Calculated properties

As4 La1 Pd6 (P-6m2)
functional: DFT (r2SCAN)
hyperbolic bandwidth: 0.00 eV
absorptive part ε2 of the interband dielectric function averaged from 800 to 2500 nm: 40

Au1 Pt3 Sn6 (R-3m)
functional: DFT (r2SCAN)
hyperbolic bandwidth: 0.00 eV
absorptive part ε2 of the interband dielectric function averaged from 800 to 2500 nm: 42

Ir1 Li2 Si3 (P63/mmc)
functional: DFT (r2SCAN)
hyperbolic bandwidth: 0.00 eV
absorptive part ε2 of the interband dielectric function averaged from 800 to 2500 nm: 13

Ag2 Mg8 Ru1 (C2/m)
functional: DFT (r2SCAN)
hyperbolic bandwidth: 0.00 eV
absorptive part ε2 of the interband dielectric function averaged from 800 to 2500 nm: 50